Simulation summary

[PBEsol] Si3C (Imm2), (110) surface, 12.9 Å film: surface energy = 1.51 J m⁻²
[r²SCAN] ZrS2 (P21/c), (010) surface, 12.7 Å film (remark: doubtful: it includes the strain energy of another functional's geometry): surface energy = 1.06 J m⁻²
[MACE-MPA-0 (machine-learned potential)] SnC (P63mc), neutral antisite Sn on the C sublattice (Sn_C) (site 1 of 3), 36-atom cell, Sn-rich: energy of formation = 3.35 eV
[PBEsol] ScBC (P63/mmc), (11-20) surface, 5.8 Å film: density of states within about 0.2 eV of the Fermi energy = 0.414 states/eV per atom